Calculated properties

PET-OMAD-S (machine-learned potential) predicts that Cu3GaN (space group Pm-3m, no. 221) has a bulk modulus of 129 GPa. PET-OMat-S (machine-learned potential) predicts that Zr4GeSi7 (space group C2, no. 5) has a bulk modulus of 117 GPa.